* disilicon dinitride oxide [Cmc2<sub>1</sub>, No. 36], Ru interstitial defect (Ru<sub>i</sub>): G0W0 from r2SCAN + r2SCAN relaxation energies (remark: a lower state may be missing; less sure for a partly filled d or f shell; a charge may not be stable; an unsure finite-size correction; the carriers may be the host's own; the host's gap may be too narrow; not converged with the cell's size; not checked against measurements) transition level above valence band (-2/-3) 7.21 eV
* arsenic triselenide [C2/m, No. 12], W interstitial defect (W<sub>i</sub>): r2SCAN+rVV10 with HSE06 band edges (remark: a lower state may be missing; spin-orbit coupling matters here, and is left out; less sure for a partly filled d or f shell; a charge may not be stable; this method missed its lab check) transition level above valence band (0/-2) 0.87 eV, transition level below conduction band (0/-2) 0.19 eV
* silicon atom replacing tin in a free-standing 1T-SnSe<sub>2</sub> monolayer: r2SCAN+rVV10 (remark: such values missed their lab check) transition level above valence band (+2/0) -0.20 eV, transition level below conduction band (+2/0) 1.31 eV, transition level relative to the vacuum level (+2/0) -6.54 eV
* 2H-aluminum nitride, vacancy–Y complex (V<sub>Al</sub>–Y<sub>Al</sub>), net spin moment: 2 μB for charge -1, 1 μB for charge -2, metastable defect configuration for charge -2: DD-r2SCAN transition level above valence band (-1/-2) 2.98 eV, transition level below conduction band (-1/-2) 3.67 eV
* 2H-tungsten disulfide [P6<sub>3</sub>/mmc, No. 194], Br-on-S substitution (Br<sub>S</sub>): G0W0 from r2SCAN + r2SCAN+rVV10 relaxation energies (remark: not converged with the cell's size; not checked against measurements) transition level above valence band (+1/0) 1.15 eV
* substitutional Sn at the B site with an adjacent H adatom in a freestanding h-BN monolayer: DFT-HSE06 (remark: such values missed their lab check) transition level above valence band (+1/0) -0.53 eV, transition level relative to the vacuum level (+1/0) -7.09 eV, transition level above valence band (0/-1) 4.90 eV, transition level relative to the vacuum level (0/-1) -1.67 eV
* diamond cubic silicon [Fd-3m, No. 227], H interstitial defect (H<sub>i</sub>), lowest-energy structure taken separately for each charge: DD-r2SCAN transition level above valence band (+1/-1) 0.76 eV, pressure coefficient of the transition level's height above the valence band (+1/-1) -27 meV/GPa, pressure coefficient of the transition level's depth below the conduction band (+1/-1) 10 meV/GPa
* diamond-cubic Ge [Fd-3m], interstitial Zn, net spin 0 μB at charge +2 and 1 μB at charge +1: DFT-r2SCAN (remark: one charge would lose its carrier to a band; this method missed its lab check) transition level above valence band (+2/+1) -0.14 eV, transition level below conduction band (+2/+1) 0.58 eV
* 3C-silicon carbide, Cl-on-C substitution (Cl<sub>C</sub>), lowest-energy structure taken separately for each charge: DFT-HSE06 (remark: not checked against measurements) transition level above valence band (+2/+1) 1.88 eV, pressure coefficient of the transition level's height above the valence band (+2/+1) 1 meV/GPa, pressure coefficient of the transition level's depth below the conduction band (+2/+1) -4 meV/GPa
* GeSi3 [P-4m2], Na on Si's site, an ordered alloy, on the 2g site with 2 Si + 2 Ge neighbours at a mean 2.38 Å: r2SCAN with HSE06 band edges (remark: this method missed its lab check) transition level above valence band (+1/0) 0.28 eV, transition level below conduction band (+1/0) 0.65 eV
* Sb on In's site beside a vacancy of Se in free-standing monolayer InSe: r2SCAN+rVV10+SOC (remark: such values missed their lab check) transition level above valence band (0/-1) 1.43 eV, transition level below conduction band (0/-1) 0.62 eV, transition level relative to the vacuum level (0/-1) -4.81 eV, transition level above valence band (-1/-2) 2.16 eV, transition level below conduction band (-1/-2) -0.12 eV, transition level relative to the vacuum level (-1/-2) -4.08 eV
* rock-salt magnesium oxide, vacancy–N complex (V<sub>Mg</sub>–N<sub>O</sub>), lowest-energy structure taken separately for each charge: DFT-r2SCAN (remark: not checked against measurements) transition level above valence band (-1/-2) 1.55 eV, pressure coefficient of the transition level's height above the valence band (-1/-2) 15 meV/GPa, pressure coefficient of the transition level's depth below the conduction band (-1/-2) 46 meV/GPa
* 3R-MoS2 [R3m], Al on Mo's site: G0W0 from r2SCAN + r2SCAN+rVV10 relaxation energies (remark: a charge may not be stable; an unsure finite-size correction; not converged with the cell's size; not checked against measurements) transition level above valence band (-2/-3) 1.35 eV
* alpha-quartz silica, Os-on-Si substitution (Os<sub>Si</sub>), net spin moment: 3 μB for charge -1, 2 μB for charge -2, metastable defect configuration for charge -1: DFT-HSE06 transition level above valence band (-1/-2) 5.58 eV, transition level below conduction band (-1/-2) 2.24 eV
* monoclinic HfO2 [P21/c], interstitial Co, in its lowest form at each charge: DD-r2SCAN (remark: not checked against measurements) transition level above valence band (+3/+2) 1.50 eV, pressure coefficient of the transition level's height above the valence band (+3/+2) -6 meV/GPa, pressure coefficient of the transition level's depth below the conduction band (+3/+2) 14 meV/GPa
* alpha-antimony telluride, B interstitial defect (B<sub>i</sub>): r2SCAN+rVV10 with HSE06 band edges (remark: an unsure finite-size correction; a charge may not be stable; a lower state may be missing; spin-orbit coupling matters here, and is left out; this method missed its lab check) transition level above valence band (+3/+1) 0.08 eV, transition level below conduction band (+3/+1) 0.35 eV
* corundum-type gallium oxide, C-on-O substitution (C<sub>O</sub>): G0W0 from r2SCAN + r2SCAN relaxation energies (remark: the host's gap may be too narrow; not converged with the cell's size; not checked against measurements) transition level above valence band (-1/-2) 4.12 eV
* one Sn interstitial in FSG (SiOF) with 7% F, cell average, taking the minimum-energy configuration from each cell: DFT-r2SCAN (remark: not checked against measurements; the glass is a bond-switching model) transition level above valence band (+2/+1) 2.29 eV, transition level above valence band (+1/0) 3.84 eV
* HZO [P2<sub>1</sub>, No. 4], Cu-on-Zr substitution (Cu<sub>Zr</sub>), ordered alloy: r2SCAN with HSE06 band edges (remark: less sure for a partly filled d or f shell; the host's gap may be too narrow; this method missed its lab check) transition level above valence band (+1/-1) 1.08 eV, transition level below conduction band (+1/-1) 4.62 eV, transition level above valence band (-1/-2) 1.92 eV, transition level below conduction band (-1/-2) 3.79 eV, transition level above valence band (-2/-3) 3.74 eV, transition level below conduction band (-2/-3) 1.97 eV
* rhombohedral perovskite lanthanum aluminate, Sb-on-La substitution (Sb<sub>La</sub>): DFT-HSE06 (remark: r2SCAN misplaces the host's 4f levels; the host's gap may be too narrow) transition level above valence band (+2/0) 1.46 eV, transition level below conduction band (+2/0) 3.96 eV
* interstitial O in amorphous In-Zn oxide (In:Zn = 5:1), at a site where it rests at charge 0 as a peroxide ion, with O bonded to In at 2.11 Å, In at 2.17 Å, and O bonded to In at 2.12 Å, In at 2.16 Å: HSE06 (relaxed in HSE06) (remark: a learned potential made the glass; not checked against measurements, and a related check on crystals missed; one site in one model; includes a lasting rearrangement of the glass) transition level above valence band (0/-2) 1.67 eV
* interstitially incorporated Co in amorphous Si<sub>3</sub>N<sub>4</sub>, cell average, taking the minimum-energy configuration from each cell: DD-PBE0 on r2SCAN geometries (remark: not checked against measurements; a learned potential made the glass; the guest binds to a flaw of the glass in some cells; charge or spin leaves the guest in some cells; an electronic state is unsure; inside a band) transition level above valence band (+3/+2) -0.10 eV
* ferroelectric lithium tantalate [R3c, No. 161], W-on-Li substitution (W<sub>Li</sub>): DFT-HSE06 (remark: spin-orbit coupling matters here, and is left out; less sure for a partly filled d or f shell; the host's gap is unsure) transition level above valence band (+4/+3) 3.53 eV, transition level below conduction band (+4/+3) 1.96 eV, transition level above valence band (+3/+2) 3.80 eV, transition level below conduction band (+3/+2) 1.68 eV, transition level above valence band (+2/+1) 4.37 eV, transition level below conduction band (+2/+1) 1.11 eV
* c-boron arsenide, Cl-on-As substitution (Cl<sub>As</sub>): DFT-HSE06 transition level above valence band (+2/+1) 0.43 eV, transition level below conduction band (+2/+1) 1.39 eV, transition level above valence band (+1/0) 0.77 eV, transition level below conduction band (+1/0) 1.05 eV
* IGZO [P2/m, No. 10], Ir-on-Ga substitution (Ir<sub>Ga</sub>), ordered cations, ground-state configuration in each charge state: DFT-HSE06 (remark: not checked against measurements) transition level above valence band (+1/0) 2.22 eV, pressure coefficient of the transition level's height above the valence band (+1/0) -6 meV/GPa, pressure coefficient of the transition level's depth below the conduction band (+1/0) 29 meV/GPa
* single N-for-O substitution in an amorphous oxide with cation composition In:Ga:Zn = 4:2:3, nearest neighbors of the original O atom: Ga (1.88 Å), Zn (2.05 Å), Zn (2.06 Å), In (2.41 Å): DFT-HSE06 (remark: a learned potential made the glass; not checked against measurements, and a related check on crystals missed; one site in one model) transition level above valence band (+1/-1) 1.25 eV
* zirconium atom replacing selenium in a free-standing 1T-ZrSe<sub>2</sub> monolayer: r2SCAN+rVV10 (remark: depends on the cell's size; the carrier is lower when delocalised; the same atoms are lower as another defect; such values missed their lab check) transition level above valence band (0/-1) 1.09 eV, transition level below conduction band (0/-1) -0.25 eV, transition level relative to the vacuum level (0/-1) -4.90 eV
* bixbyite indium oxide [Ia-3, No. 206], Cd-on-In substitution (Cd<sub>In</sub>), lowest-energy structure taken separately for each charge: DD-r2SCAN (remark: not checked against measurements) transition level above valence band (0/-1) 1.29 eV, pressure coefficient of the transition level's height above the valence band (0/-1) 10 meV/GPa, pressure coefficient of the transition level's depth below the conduction band (0/-1) 26 meV/GPa
* cubic gallium phosphide, vanadium-on-Ga substitution: r2SCAN with HSE06 band edges (remark: less sure for a partly filled d or f shell; this method missed its lab check) transition level above valence band (0/-1) 1.70 eV, transition level below conduction band (0/-1) 0.56 eV
* zinc-blende boron phosphide, Ru-on-B substitution (Ru<sub>B</sub>): G0W0 from r2SCAN + r2SCAN relaxation energies (remark: less sure for a partly filled d or f shell; not converged with the cell's size; not checked against measurements) transition level above valence band (+1/0) 1.26 eV, transition level above valence band (0/-1) 1.90 eV
* free-standing GaSe monolayer with an H adatom: r2SCAN+rVV10+SOC (remark: the same atoms are lower as another defect; one charge is never the lowest in HSE06 (negative U); such values missed their lab check) transition level above valence band (+1/0) 1.51 eV, transition level below conduction band (+1/0) 1.06 eV, transition level relative to the vacuum level (+1/0) -4.55 eV, transition level above valence band (0/-1) 1.58 eV, transition level below conduction band (0/-1) 0.99 eV, transition level relative to the vacuum level (0/-1) -4.48 eV
* hexagonal indium nitride, W interstitial defect (W<sub>i</sub>): r2SCAN with HSE06 band edges + a hydrogenic model with r2SCAN's band mass (remark: an unsure finite-size correction; a lower state may be missing; spin-orbit coupling matters here, and is left out; less sure for a partly filled d or f shell; this method missed its lab check) transition level above valence band (+1/0) 0.67 eV, transition level below conduction band (+1/0) 0.01 eV